First-principles data

At the PET-OMAD-S (machine-learned potential) level, rhombohedral KNbO3 (R3m) (at 2 GPa) shows an isotropic average of the lattice thermal conductivity tensor at room temperature of 9.422 W m⁻¹ K⁻¹, a lattice thermal conductivity perpendicular to the c axis at room temperature of 9.368 W m⁻¹ K⁻¹, a κL,c(300 K) of 9.530 W m⁻¹ K⁻¹ and an average κL at room temperature (isotopically pure) of 9.474 W m⁻¹ K⁻¹. Experimentally, KNbO3 (orthorhombic, Amm2) at ambient pressure has a thermal conductivity of 4 W/(m K). According to r²SCAN, fcc hafnium has an elastic tensor component C44 of 72.05 GPa, a polarization-averaged intraband plasma energy of 6.091 eV, a ρ0λ averaged over transport directions of 6.785 10⁻¹⁶ Ω m², a polycrystalline Poisson's ratio ν (Hill average) of 0.291, a vL (polycrystal) of 3.586 km s⁻¹ and a transverse sound velocity vt of the polycrystalline aggregate of 1.948 km s⁻¹. In experiments on Hf (P63/mmc), the longitudinal speed of sound is 3840 m/s (polycrystal). In experiments on Hf (hcp, P63/mmc), the Poisson's ratio is 0.289 and the transverse speed of sound is 2000 m/s.